Simulation summary

monoclinic ordered W0.6Mo0.4S1.4Se0.6 (space group Cm), two-dimensional structure, 1 layer
functional: r²SCAN+D3(BJ)
mean distance to the closest neighbouring atom: 2.426 Å
thickness d from the bottommost to the topmost atom: 3.369 Å
lattice parameter along the a axis: 3.210 Å
lattice parameter b: 27.78 Å

ZrTiS2Se2 (space group P2/m)
functional: DFT (LDA)
computed electronic band gap: 0.00 eV

Pt4Ni5PdCu2 (space group I4mm)
functional: EAM (force field)
V/N: 12.5 Å³ per atom

Ir2PdNi (space group R-3m), (11-20) surface, 6.7 Å film
functional: vdW-DF-cx
remark: doubtful: it includes the strain energy of another functional's geometry
γ_surf: 3.24 J/m2

double perovskite MgLa2GeO6, europium-for-lanthanum substitution, 1 in 6
functional: hybrid DFT (HSE06)
remark: doubtful: it includes the strain energy of another functional's geometry
substitutional energy: 1.93 eV

trigonal Mo2VSe2Te4 (space group P3m1)
functional: r²SCAN+rVV10
largest local spin magnetic moment μ_spin: 1.261 Bohr magnetons

tetragonal ScFeC2 (space group P4/nmm), (100) facet, 9.9 Å film
functional: DFT (r2SCAN)
mean distance to the closest neighbouring atom: 1.758 Å
slab thickness d between the centres of the outermost atoms: 8.494 Å
shortest interatomic distance: 1.294 Å

cubic MoMnFeGa (space group F-43m), tin-for-gallium substitution, 1 in 8
functional: hybrid DFT (HSE06)
remark: doubtful: it includes the strain energy of another functional's geometry
substitutional energy: 1.31 eV

rhombohedral TiW6 (space group R-3m), tantalum-for-titanium substitution, 1 in 4
functional: r²SCAN+SOC
DOS near E_F (about ±0.4 eV): 0.407 states/eV per atom

SbTe (space group P-3m1), Sn substituting for Sb (site 1 of 3), 1 in 24
functional: optB88-vdW
remark: doubtful: it includes the strain energy of another functional's geometry
substitutional energy: -0.39 eV

tetragonal HfPt9Sn2 (space group P4/mmm), neutral platinum vacancy (site 2 of 4), 24-atom cell
functional: DFT (r2SCAN)
remark: doubtful: the average over energy may be far from the value at the Fermi level itself, and can even change the other way
DOS near E_F (about ±0.4 eV): 0.312 states/eV per atom

Pd2NiTe6 (space group C2/m), (010) surface, 8.0 Å film
functional: DFT-PBEsol
γ_surf: 0.62 J/m2